Computed values

Formula	Space group	Theory	Reflectivity at 589 nm [%]	RI at 589 nm	k at 589 nm	RI at 193 nm	k at 193 nm
FePtSe	P-3m1	r2SCAN+D3(BJ)	41.63	2.549	2.207	1.752	1.784